Simulation summary

DFT (PBEsol) run on diffusive transport of zinc along the Σ5[001](210) symmetric tilt GB in molybdenum (bcc) (remark: the same calculation in r2SCAN missed its lab check) finished: segregation energy relative to the most stable site in bulk Mo (negative = favourable) = -0.56 eV